Calculated properties

[PBEsol on HSE06 geometries] bixbyite diindium trioxide (Ia-3, no. 206), F–F defect pair (F_{i}–F_{i}), charge -1, spin 1/2, about C1 symmetry, nucleus: In with 6 O at 2.07 to 2.21 Å, 2.13 Å from the atom with the most spin (remark: the isotropic part lacks core polarization): ¹¹⁵In isotropic hyperfine constant = -101 MHz, axial component of the ¹¹⁵In hyperfine tensor, (A∥ − a_iso)/2 = -1.90 MHz
[PBEsol on HSE06 geometries] indium gallium zinc oxide (InGaZnO4) (P2/m, no. 10), Si–N defect pair (SiGa–NO), Ga and Zn ordered in rows, charge +1, spin 1/2, on the O site with 2 Ga and 2 Zn at a mean 2.03 Å, about C1 symmetry, nucleus: In with 6 O at 2.13 to 2.28 Å, 3.26 Å from the atom with the most spin (remark: the isotropic part lacks core polarization): ¹¹⁵In isotropic hyperfine constant = -8.54 MHz, axial component of the ¹¹⁵In hyperfine tensor, (A∥ − a_iso)/2 = -0.02 MHz